## CsO3 (P21/c), (100) surface, 11.6 Å film
SOGGA results
VBM depth below vacuum: 3.6 eV

## PdSiZr (10-10) (P-62m), slab thickness = 11.4 Å
r²SCAN results
WF: 3.2 eV